Simulation summary

MACE-MPA-0 (machine-learned potential) gives Pt₅Cu in C2/m, No. 12 a shear modulus (Hill average) of 66.34 GPa, a Young's modulus (Hill average) of 181.9 GPa, a Poisson's ratio (Hill average) of 0.371, a longitudinal speed of sound in a polycrystal of 4.120 km/s, a transverse speed of sound in a polycrystal of 1.866 km/s and an elastic Debye temperature of 253.5 K.
SCAN+rVV10 predicts that a neutral vanadium vacancy (Vac_V) (site 3 of 7) in V₁₃Mo₃ in Amm2, No. 38 (32-atom supercell) has a density of states within about 0.4 eV of the Fermi level of 1.265 states/eV per atom.
v2-sregTM gives a neutral Te-on-Se antisite (site 2 of 3) in Hf4S3Se3Te2 in P1 (24-atom cell) a density of states within about 0.4 eV of the Fermi level of 0.196 states/eV per atom.
GGA-PBEsol predicts that a neutral Cu vacancy (site 1 of 2) in Ti5Cu3 in P4/mmm (32-atom cell) has a density of states within about 0.4 eV of the Fermi level of 0.961 states/eV per atom.
MACE-MPA-0 (machine-learned potential) predicts that LaYP₂ in R3̄m, No. 166 has a bulk modulus of 77 GPa.
LDA predicts that Mg₂ScTi₃S₈ in R3̄m, No. 166 (remark: doubtful: the average over energy may be far from the value at the Fermi level itself, and can even change the other way) has a density of states within about 0.4 eV of the Fermi level of 0.696 states/eV per atom.
GGA-PBEsol gives the (010) surface of MgCu2SiSe3Te in Cm (8.2 Å film) an electron affinity of 3.9 eV.
GGA-PBEsol predicts that neutral W on the Se site (WSe) (site 6 of 6) in a sheet of PdZrWSe₆ (supercell size: 27 atoms, reference: pure elements) has a defect formation energy of 4.0 eV.
r2SCAN+D3(BJ) predicts that neutral Au on the S site (AuS) (site 3 of 4) in AuAsS₄ in P1̄, No. 2 (supercell size: 36 atoms, reference: pure elements) has a defect formation energy of 1.3 eV.
HSEsol predicts that a B-for-C substitution (BC) in cadmium oxalate (CdC₂O₄) in P2₁/c, No. 14 (1 in every 8 substituted) has a calculated widest gap near the Fermi level of 2.307 eV, a calculated gap between filled and empty levels of 2.307 eV, a net spin moment of the cell of 1 μB and a largest spin moment on one atom of 0.125 μB.
LDA gives neutral H at an interstitial site (Hᵢ) in HfPdSi in Pnma, No. 62 (24-atom supercell) a calculated gap between filled and empty levels of 0.000 eV.
r2SCAN+SOC gives a Si-for-As substitution (SiAs) (next to 6 Hf) in Hf₃ZrBi₂As₂ in P3m1, No. 156 (1 in every 8 substituted) a density of states within about 0.4 eV of the Fermi level of 0.345 states/eV per atom.
GGA-PBEsol gives Mo4Co3NiGe4 in Pm a calculated band gap of 0.0 eV.
TASK gives the (110) surface plane of Heusler alloy TiRu₂Ge (8.5 Å thick) a work function of 3.9 eV.
r²SCAN gives Ta₂PdAl₃ in P6₃/mmc, No. 194 a density of states within about 0.4 eV of the Fermi level of 0.365 states/eV per atom.
HSE gives a Hg-for-Ga substitution (HgGa) (site 4 of 4) in CdGa₄Bi₄S in Cm, No. 8 (1 in every 12 substituted) a calculated gap between filled and empty levels of 0.000 eV.
r²SCAN gives Sr₂Cu in C2/m, No. 12 an energy of formation of 0.0 eV/atom.
optPBE-vdW gives the (100) surface plane of BaAgSeF in P4/nmm, No. 129 (6.5 Å thick) an ionization energy of 3.8 eV.
r2SCAN+D4 predicts that a two-dimensional crystal of AsP in P2₁/m, No. 11 (3-layer slab) has a cleavage energy of 0.2 J/m2.
LDA predicts that a Sb-for-Te substitution (SbTe) in tellurium tetraiodide (TeI₄) in P1̄, No. 2 (1 in every 6 substituted) (remark: doubtful: it includes the strain energy of another functional's geometry) has a substitution energy of -0.3 eV.
HSE gives the (0001) surface plane of bismuth selenide (Bi₂Se₃) in R3̄c, No. 167 (13.0 Å thick) an electron affinity of 3.7 eV.
r²SCAN predicts that the (110) surface of TiIr4Al5 in P4/mmm (6.2 Å film) has a density of states within about 0.2 eV of the Fermi level of 0.627 states/eV per atom.
r²SCAN gives a neutral In vacancy (VIn) (site 1 of 2) in Ag₁₅In₄Bi in P4/mmm, No. 123 (40-atom supercell) a mean outward shift of the defect site's first shell of neighbours of -0.054 Å and a largest shift of a host atom of 0.163 Å.
r²SCAN predicts that the (100) surface plane of Pd₄AuIn in C2/m, No. 12 (16.8 Å thick) has a work function of 4.4 eV.
MACE-MPA-0+D3(BJ) (machine-learned potential) predicts that In2Ga2AlP4Sb in Pm has a volume of 24 Å³/atom.
r²SCAN gives a Ni-for-Co substitution (NiCo) in Cr₂CoGaO₆ in R3, No. 146 (doped with 14.3% nickel) a net spin moment of the cell of 55 μB and a largest spin moment on one atom of 2.496 μB.
GGA-PBEsol predicts that a neutral Al vacancy in CaPt2AlGe in P4/nmm (30-atom cell) has a density of states within about 0.4 eV of the Fermi level of 0.508 states/eV per atom.
r²SCAN predicts that Cl substituting for S (site 2 of 3) in Cd4S3Te in R3m (1 in 12) has a lattice constant a of 4.305 Å, a lattice constant c of 42.06 Å, a mean distance from the doped site to its 4 nearest neighbours of 2.806 Å and a change in volume per atom of 1.772 %.
HSE predicts that the (010) surface plane of WMoGe₂Si₂ in Amm2, No. 38 (6.9 Å thick) has a work function of 4.4 eV.
r²SCAN predicts that a Rb-for-Ba substitution (RbBa) in BaYCu₂Ge₂ in P3̄m1, No. 164 (1 in every 4 substituted) has a density of states within about 0.4 eV of the Fermi level of 0.398 states/eV per atom.
EAM (force field) gives WCo₄Al in P3̄m1, No. 164 a lowest optical phonon at the zone centre (negative if imaginary) of 32.24 cm⁻¹.
GGA-PBEsol predicts that HfZrTi₂Si₈ in Pmm2, No. 25 has a density of states within about 0.4 eV of the Fermi level of 0.271 states/eV per atom.